Computed values

At the MACE-MPA-0 (machine-learned potential) level, Hf2SiGeO8 (I-4m2) (superlattice period 1 + 1) shows a ΔHf of -3.06 eV atom⁻¹.